First-principles data

1. AlInO3 (P63/mmc, no. 194): r2SCAN+rVV10 splitting between the lowest and next conduction bands at the conduction band minimum 1.77 eV, minimum energy spacing between the highest and second-highest valence bands near the band edge 0.12 eV, smallest principal effective mass of holes 1.19 m_e, maximum eigenvalue of the hole effective-mass tensor 3.07 m_e, absolute VBM offset between spin channels 0.00 eV, energy separation to the next band at the valence band maximum 0.53 eV
2. SrPd3In2 (P6/mmm), (10-11) surface: r2SCAN+rVV10 surface energy per unit area 1.32 J/m2
3. PbIr2O6 (P-31m): r2SCAN meta-GGA crystal elongation from the Wulff construction 1, flatness of the minimum-surface-energy crystal shape 2.17, relative area of the most exposed facet family in the Wulff construction 69 %, Wulff-averaged surface energy 0.63 J/m2, 5 nm particle formation energy -0.841 eV per atom, sphericity Ψ of the equilibrium particle shape 0.83
4. Mo8W (I4/mmm, no. 139): r2SCAN meta-GGA net spin moment 0.00 μB per atom
5. Sr3Pt2Cu (Pnma), (001) surface: r2SCAN meta-GGA surface energy per unit area 0.68 J/m2
6. La6Ir3Te (P21/m): r2SCAN+rVV10 mass density 8.44 g/cc, decomposition energy ΔEd (compound minus competing phases) 4 meV atom⁻¹, atomisation energy per atom 5.99 eV per atom, DOS at EF 0.63 per eV per atom
7. NiSrF4 (Cmc21, no. 36): r2SCAN meta-GGA bulk modulus K 77 GPa
8. MoAlGe (F222): r2SCAN meta-GGA mass density 7.22 g/cc, decomposition energy ΔEd (compound minus competing phases) 29 meV atom⁻¹, atomisation energy per atom 4.60 eV per atom, DOS at EF 0.55 per eV per atom
9. HfSi2O6 (P42/mnm, no. 136): HSE06 with spin-orbit coupling theoretical bandgap energy 5.14 eV
10. Zr2AlB6 (P6/mmm): r2SCAN meta-GGA bulk modulus K 220 GPa
11. Nb2W3Mo2 (R-3m), (21-37) surface: r2SCAN meta-GGA WF 3.99 eV
12. PbBe2SiP4(001) surface (I-4, no. 82): r2SCAN+rVV10 (remark: about 0.4 eV more on a face of like energy) semi-local DFT electron affinity (EA) 4.04 eV, VBM depth below vacuum (semi-local functional) 4.22 eV
13. InCdAgSe3 (Cm, no. 8): HSE06 hybrid DFT theoretical bandgap energy 0.74 eV
14. Ir2MgGd2 (Immm, no. 71): r2SCAN meta-GGA charge-current spin polarization Pj (majority spin positive) 0.00 %, minimum plasma energy ħω_p over all directions 2.84 eV, intraband plasma frequency maximised over crystal directions 3.87 eV, resistivity scaling figure of merit ρ0 × λ 19.2 10⁻¹⁶ Ω m², ρλ along the best axis 14.6 10⁻¹⁶ Ω m², (ρλ)_max (worst axis) 29.7 10⁻¹⁶ Ω m²
15. AuPd(01-12) surface (R-3m, no. 166): PET-MAD E_ads(CH4, molecular) (MLIP energies and geometries) -0.26 eV
16. In8AlAs7F48 (R-3, no. 148): r2SCAN meta-GGA formation enthalpy -2.33 eV per atom